First-principles data

Hg2PtCl7 (P-1) by r2SCAN+rVV10 -> calculated band gap 1.0 eV
PbTiF₆ (R3̄) by r2SCAN meta-GGA -> volume 13 Å³/atom
Rh₃Ga₂Ge₅ (I4̄3m) by r2SCAN meta-GGA -> formation energy -0.3 eV/atom
LuOAt (C2/m) by HSE06+D3 -> volume 25 Å³/atom
BaLa₂Au₃Ge₃ (P6̄m2) by DFT (PBE) -> density 8.78 g/cm³, energy above competing phases -7 meV/atom, cohesive energy 4.23 eV/atom, states at Fermi level 0.41 per eV per atom
LiSc₂CCl₂ (P3̄m1), face: (0 0 1) by r2SCAN meta-GGA -> mean surface energy of the equilibrium shape 0.70 J/m², share of the equilibrium shape on its main form of face 61 %, flatness of the equilibrium shape 1.77, elongation of the equilibrium shape 1, sphericity of the equilibrium shape 0.82, formation energy of a 5 nm particle -1.504 eV per atom
indium antimonate (InSbO₄) (Cmmm), (100) face by band alignment in G0W0 (on r2SCAN's bands) -> ionisation energy by G0W0 9.10 eV, electron affinity by G0W0 at the most stable face 6.10 eV
zinc thioaluminate (ZnAl₂S₄) (Fd3̄m) by r2SCAN meta-GGA -> electronic permittivity by r2SCAN 5.81